Computed values

Crystal  Space group  System  Method  Remark  Result
OH-covered monoclinic HfO2(-111) (2.3 terminal OH nm⁻², 2.3 bridging OH nm⁻²)  -  band of the O-H stretch of hydrogen-bonded OH bonded to two Hf (the higher in wavenumber of 2 such; one mode per cell) at the reacting site after the step O-H* + SiCl4 → O-SiCl3* + HCl, 1.3 nm² supercell  r²SCAN+rVV10  not checked against measurements; the product may have lower forms  integrated IR absorption intensity per cell, polarised along the surface normal 37 km/mol
Ge(111):H (1 H per top Ge)  -  etch step (*Ge)GeCl3 → *GeCl + GeCl2(g) (GeCl2 leaving), 1.25 nm² supercell  HSE06-D3(BJ)//r²SCAN+rVV10 with a ωB97M-V cluster correction  not checked against measurements  reaction energy to the adsorbed final state, before desorption 0.54 eV
ordered Hf0.5Zr0.5O2  P2_1  substitutional cerium on the zirconium site, ordered phase of the alloy  HSE06  a further charge may be stable; not checked against measurements  maximum stable charge state, q_max 0.00 e
non-crystalline In–Ga–Zn oxide with [In]:[Ga]:[Zn] = 2:3:1  -  13 O atoms (those within 4 Å of the defect) at an O vacancy holding one H (charge -1; as H on metal; the missing O was bonded to 1 In and 2 Ga; nearest metals Ga at 1.7 Å, In at 1.8 Å, Ga at 2.1 Å, Ga at 3.0 Å and Ga at 3.5 Å)  r2SCAN  not checked against measurements; a learned potential made the glass; the structure isn't a minimum in HSE06; metals trap two of the electrons, and in HSE06 such forms are almost never as stable as charge +1; includes a lasting rearrangement of the glass; without the cell's charged background, about 0.2 eV higher per unit of positive charge  site-averaged initial-state O 1s CLBE shift relative to the same sites without the defect 0.03 eV
InAl3As4  P-43m  Ge on In's site, an ordered alloy  r2SCAN  -  no. of unpaired electrons for defect charge +1 0.0; no. of unpaired electrons for defect charge 0 1
amorphous In-Zn oxide (In:Zn = 5:1)  -  In atom (bonded to 5 O at 2.11 to 2.21 Å), defect-free, quenched sample 7  HSE06 on r²SCAN geometries  such values missed their lab check, which had only other elements; a learned potential made the glass  QCC C_Q for In-115 -137 MHz
β-Si3N4(0001) with NH2 and NH coverages of 6.0 and 6.0 nm⁻²  -  etch step (*N)2(*NH)SiH + HCl(g) → (*N)2(*NH)SiCl + H2(g) (HCl replacing H), 1.50 nm² supercell  HSE06-D3(BJ)//r²SCAN+rVV10 with a ωB97M-V cluster correction  not checked against measurements  ΔE_rxn with reactants and products at infinite separation -1.03 eV; energy of the adsorbed products relative to the separated reactants -1.09 eV; energy required to desorb the volatile reaction product 0.06 eV
zinc blende ZnSe  F-43m  substitutional phosphorus on the selenium site, global-minimum configuration found for each charge state  r2SCAN  not checked against measurements  ΔV_rel (q = +1, E_F = E_V) 15.1 Å^3; relaxation volume of the defect with charge +1, electron chemical potential at the CBM 25.6 Å^3; minimum dE_f/dε over defect orientations for biaxial tensile strain in the (001) plane, q = +1, E_F at the VBM -92 meV/%; largest (most positive) strain derivative of the formation energy among defect orientations, (001) biaxial tension, charge state +1, Fermi level at the valence band maximum 32 meV/%; lowest slope of formation energy vs. tensile strain among defect orientations, uniaxial stress along [110], charge +1, Fermi level at the valence band maximum -53 meV/%; upper limit over orientations of the formation energy vs. tensile strain slope, uniaxial stress along [110], charge +1, Fermi energy at the valence band edge 44 meV/%